Task: estimate the PET-MAD-S 1.6+D3(BJ) (machine-learned potential) result for PtCl₃I (space group #12) (biaxially strained by -1.2% in the (001) plane) (remark: doubtful).
Answer: energy difference ΔE with respect to the unstrained lattice 1.284 meV atom⁻¹ and average in-plane stress (tensile positive) -0.673 GPa

Q: What does r2SCAN meta-GGA give for Ta2WCN2 (space group Cm)?
A: The average nearest-neighbor distance at the 6-coordinate W site is 2.204 angstrom.

Task: estimate the DFT-LDA result for Sr$_{2}$CdO$_{3}$ (space group #139).
Answer: E$_{f}$ -2.62 eV per atom

Task: estimate the r2SCAN+rVV10 result for TaRuAl (space group #189).
Answer: E$_{f}$ -0.48 eV per atom

Q: What does HSE06 hybrid DFT give for InAl$_{3}$AsSb$_{3}$ (space group #160)?
A: The E$_{f}$ is -0.32 eV per atom.

Q: What does BLYP give for TiSiC2 (space group Pmn21) (remark: doubtful: it includes the strain energy of another functional's geometry)?
A: The E$_{f}$ is -0.26 eV per atom.

Q: What does DFT (PBEsol) give for Ti2TaMo3 (space group Cmmm)?
A: The E$_{f}$ is -0.09 eV per atom.

Q: What does DFT (PBEsol) give for SrIn$_{2}$H$_{2}$ (space group #164)?
A: The E$_{f}$ is -0.32 eV per atom.

Task: estimate the PET-OMat-S (machine-learned potential) result for PTe (space group I4/mmm).
Answer: E$_{f}$ 0.22 eV per atom

Q: What does MACE-MPA-0 (machine-learned potential) give for Cd$_{4}$BiTeSBr (space group #119)?
A: The V/N is 27.1 Å^3/atom.

Task: estimate the MACE-MPA-0 (machine-learned potential) result for In$_{2}$Au$_{3}$Sb$_{5}$ (space group #160).
Answer: V/N 32.3 Å^3/atom

Q: What does r2SCAN+D3(BJ)-ATM give for ZrSn$_{2}$Ga (space group #139)?
A: The V/N is 21.3 Å^3/atom.